Calculated properties

Q: What does r2SCAN+rVV10 give for TaS5 [P21/m]?
A: The resistivity times mean free path along worst axis is 312 ×10⁻¹⁶ Ω m².

Q: What does r²SCAN give for calcium nickel silicide (CaNi5Si2) [Immm]?
A: The resistivity times mean free path along worst axis is 23.3 ×10⁻¹⁶ Ω m².